Calculated properties

monoclinic calcium vanadium nitride (Ca₂VN₃) [C2/c, monoclinic], (10-1)-oriented surface, top layer CaV, then CaN₂ by DFT-r2SCAN → vertical relaxation of surface calcium (negative towards the centre of the slab) -0.59 Å, vertical relaxation of surface vanadium (negative towards the centre of the slab) -0.06 Å